Compound, Case, Functional, Remark, "O 1s binding energy shift in the initial-state approximation, relative to the O mean in the pristine film [eV]", "O 1s BE shift (initial state only, same atom, defective minus pristine) [eV]"
non-crystalline In-Zn oxide of metal composition In:Zn = 1:3, "O atom (bonded to 1 In and 3 Zn; 3.52 Å from the defect) at an O vacancy with one H 4.1 Å away (charge -1; as H on metal; the missing O was bonded to 1 In and 3 Zn; the metals nearest to the vacant site are In at 1.4 Å, Zn at 1.8 Å, Zn at 2.1 Å, Zn at 2.7 Å and Zn at 3.3 Å)", r2SCAN meta-GGA, "not checked against measurements; a learned potential made the glass; it may ionize in a larger cell; metals trap two of the electrons, and in HSE06 such forms are almost never as stable as charge +1; without the cell's charged background, about 0.2 eV higher per unit of positive charge; with the core hole its sign may differ", -0.23, -0.14